First-principles data

PET-MAD-S 1.6+D3(BJ) (machine-learned potential) predicts that an isolated sheet of rhombohedral BiSbTe<sub>3</sub> [R3m] (1-layer) has a cleavage energy of 0.35 J/m².
r²SCAN+D3(BJ) predicts that a sheet of Hf2ZrNb2S10 [Cm] (2 layers) has a cleavage energy of 0.41 J/m².
PBE+D3(BJ) gives an isolated sheet of 1T-HfSe<sub>2</sub> [P-3m1] (1-layer) a cleavage energy of 0.43 J/m².
PET-MAD-S 1.6+D3(BJ) (machine-learned potential) gives an isolated sheet of hexagonal Ga<sub>2</sub>TeSe [P6<sub>3</sub>mc] (1-layer) a cleavage energy of 0.29 J/m².
PBE+D3(BJ) predicts that a sheet of BiSbSe2Te [R3m] (3 layers) has a cleavage energy of 0.43 J/m².
DFT (LDA) gives an isolated sheet of rhombohedral C [R-3m] (2-layer-thick film) a cleavage energy of 0.15 J/m².
PBE+D3(BJ) gives a sheet of 4H-NbSe2 [P-6m2] (1 layer) a cleavage energy of 0.61 J/m².
MACE-MPA-0+D3(BJ) (machine-learned potential) gives an isolated sheet of rhombohedral Al<sub>2</sub>TeSe [R3m] (1-layer) a cleavage energy of 0.24 J/m².